{"formula": "the aqueous oxidation of the Si-Ge bond of Si(SiH3)2(OH)-GeH3 (a cluster model of SiGe) by H2O2", "case": "3 further explicit waters, etchant at 1 mol/L, multistep oxidation", "xc": "ωB97M-V/SMD//B3LYP-D4", "remark": "this method missed its lab check", "free energy of the pre-reaction complex with respect to the isolated reactants at 25 °C [kJ mol⁻¹]": 17.0, "free-energy difference at 25 °C (first intermediate, an adduct, minus separated reactants) [kJ mol⁻¹]": 76.0, "free energy of the hydrogen-transfer transition state TS2 with respect to the isolated reactants at 25 °C [kJ mol⁻¹]": 79.8, "second-intermediate free energy referenced to the free reactants (adduct, 25 °C) [kJ mol⁻¹]": 73.5, "Gibbs energy of the third transition state relative to the separated reactants (Ge-O forms, Si-Ge breaks, O-O breaks and 2 H transfers, 25 °C) [kJ/mol]": 92.1, "relative free energy of the product complex (PC) at 25 °C, with the sum of the isolated reactants set to zero [kJ mol⁻¹]": -427.7}
{"formula": "Co(PF3)4 adsorbed on Al/Co-terminated CoAl(110)", "xc": "RPBE//rev-vdW-DF2", "remark": "the same calculation in rev-vdW-DF2 missed its lab check", "energy of formation from Co(s), HF(g), PH3(g) and H2(g) [eV]": -4.86}
{"formula": "HF_ads → F_ads + H_ads on the Si termination of C49-TiSi2(021) (unit cell with a < c < b)", "xc": "harmonic transition-state theory on rev-vdW-DF2", "remark": "this method missed its lab check on barriers", "decadic logarithm of the forward rate coefficient in s⁻¹ at 200 °C": 12.4, "decadic logarithm of the forward rate coefficient in s⁻¹ at 300 °C": 12.2, "decadic logarithm of the forward rate coefficient in s⁻¹ at 400 °C": 12.1, "base-10 logarithm of the per-site reverse rate constant in s⁻¹ at 300 °C and unit coverages": 0.2, "common logarithm of the reaction probability per molecule striking the surface from the gas at 300 °C": -0.2}
{"formula": "inward diffusion of Cl at the Al-terminated RuAl(100) surface", "case": "1.4 Cl atoms/nm², from its most stable site on the surface to that up to 2.15 Å deep", "xc": "BEEF-vdW + harmonic transition-state theory on rescaled rev-vdW-DF2 geometries and vibrations", "remark": "not checked against measurements; a lower route may have been missed; the saddle leads to a state with a displaced host atom", "base-10 logarithm of the rate constant in s⁻¹ at 200 °C": -71.6, "base-10 logarithm of the rate constant in s⁻¹ at 300 °C": -57.1, "base-10 logarithm of the rate constant in s⁻¹ at 400 °C": -47.0}
{"formula": "Gd-doped monoclinic ZrO2 (P21/c) with Gd on 6.25% of cation sites and charge-compensating vacancies on 1.56% of O sites", "case": "+3% biaxial strain relative to the polar phase's (001) plane, lowest-energy orientation for this phase, one Zr30Gd2O63 SQS cell", "xc": "r²SCAN+rVV10", "mean BEC of Gd [e]": 3.97, "mean BEC of Zr [e]": 5.26, "mean BEC of O [e]": -2.63}
{"formula": "wurtzite CoO(0001) with 5.7 bridging OH per nm² (a model of cobalt's native oxide)", "case": "reaction O-H* + HfCp(OMe)3 → O-Hf(C5H5)(OMe)2* + MeOH (HfCp(OMe)3 = (cyclopentadienyl)trimethoxohafnium), 1.40 nm² cell, gas at 10 Pa", "xc": "transition-state theory on r²SCAN+rVV10", "remark": "this method missed its lab check on sticking probabilities; includes a rearrangement of the surface", "Arrhenius Ea of the reaction from the adsorbed state at 250 °C [eV]": 0.25, "log10 of the prefactor of the reaction from the adsorbed state in s⁻¹ at 250 °C": 14.4, "common logarithm of the forward reaction rate coefficient (per second, from the adsorbed state) at 250 °C": 12.0}
{"formula": "ion-pair process e⁻ + SnCl3(NH2) → [SnCl3]⁻ + [NH2]⁺ + e⁻ (gas phase)", "xc": "r²SCAN-D4//ωB97X-D3(BJ)", "remark": "not checked against measurements", "thermochemical threshold at 0 K [eV]": 9.88}
{"formula": "Ru in place of one Si atom 4.5 Å below the Mo/Si-terminated tetragonal MoSi2(110) surface", "xc": "rev-vdW-DF2", "remark": "this method missed its lab check on pure metals", "formation energy of substitutional Ru on the Si site (referenced to the elemental solids) [eV]": 3.12}
{"formula": "gas-phase dissociative ionization e⁻ + ZnCl(hmds) → Zn(hmds)⁺ + Cl + 2 e⁻", "case": "hmds: bis(trimethylsilyl)amido", "xc": "ωB97M-V//ωB97X-D3(BJ)", "remark": "not checked against measurements", "thermochemical threshold at 0 K [eV]": 11.95}
{"formula": "amorphous oxide with a metal composition of In:Ga:Zn = 3:1:2", "case": "O atom (neighbours Zn at 1.97 Å (which has 3 O), Zn at 2.00 Å (4 O), Zn at 2.09 Å (4 O), In at 2.10 Å (5 O); 2.43 Å from the defect) at an O vacancy (charge 0; the missing O was bonded to 2 In and 2 Zn; nearest metals Zn at 1.7 Å, In at 2.0 Å, Zn at 2.3 Å, In at 2.5 Å and In at 3.2 Å)", "xc": "r²SCAN with half a core hole", "remark": "such values missed their lab check; a learned potential made the glass; it may ionize in a larger cell", "defect-induced shift of the same atom's O K-edge onset [eV]": 0.10, "centre-of-gravity shift of the O K-edge absorption spectrum with respect to the same atom in the defect-free cell [eV]": -0.27}
{"formula": "diamond cubic Si", "sg": "Fd-3m", "case": "In on Si's site next to Sn on Si's site, charge 0, spin 1/2, about C3v symmetry, nucleus: Si with 4 Si at 2.35 to 2.36 Å, 3.76 Å from the atom with the most spin, mean of 3 alike", "xc": "r²SCAN on HSE06 geometries", "N↑ − N↓ in the atom's Voronoi cell [electrons]": 0.029}
{"formula": "Cl/Si0.5Ge0.5(100)-(2×1) at a coverage of 1 Cl per dimer atom", "case": "one impact of a neutral 25 eV Ar atom, incident along the normal, aimed at a point 0.1 Å from the highest atom, which is Cl, on a line that passes 0.10 Å from Cl 2.0 Å above the top and 0.75 Å from Ge at the top, slab at 0 K", "xc": "DFT (r2SCAN)", "remark": "not checked against measurements; one trajectory, not a mean", "net energy change of the relaxed slab plus any departed species at rest, relative to the pristine slab and the free projectile [eV]": 6.37}
{"formula": "HF2⁻ attack on cluster-modeled low-k organosilicate (Si(OH)F2-CH3) in water with Si-C bond rupture", "case": "plus 3 explicit H2O, etchant conc. 1 M, proceeding associatively on a path other than the lowest found", "xc": "PBE0-D3(BJ)/SMD//B3LYP-D4", "remark": "this method missed its lab check", "ΔG‡(25 °C, largest rise from reactants or any earlier minimum) [kJ mol⁻¹]": 140.5}
{"formula": "dissociative attachment of a free electron to TaFCl (gas phase, products TaCl⁻ and F)", "xc": "CCSD(T)//ωB97X-D3(BJ)", "remark": "not checked against measurements; includes a large, rough spin-orbit shift; a ground state's spin is unsure", "thermochemical threshold at 0 K [eV]": 5.42}
{"formula": "CoCp(CO)2 adsorbed on amorphous SiO2 with 4.1 Si-CH3 per nm²", "case": "coverage 0.69 per nm², intact", "xc": "r²SCAN+rVV10", "remark": "one small patch, and a learned potential made the glass", "shortest adsorbate-surface Co(ads)···H(surf) contact (non-bonded) [angstrom]": 2.85, "maximum change in Co–C bond length upon adsorption [angstrom]": 0.054, "largest adsorption-induced change in C-C bond length [angstrom]": -0.033}
{"formula": "yttrium-doped tetragonal HfO2 (P42/nmc) with a dopant cation fraction of 12.5%, compensating oxygen vacancies at a site fraction of 3.12% and the dopants filling neighboring cation planes one by one along the polar phase's c direction", "case": "no applied stress or strain, modeled with a Hf28Y4O62 cell", "xc": "r²SCAN+rVV10", "remark": "the tetragonal cell is distorted, and is tetragonal only on average", "ρ [g/cc]": 9.827, "effective phonon frequency of the polar modes [1/cm]": 250}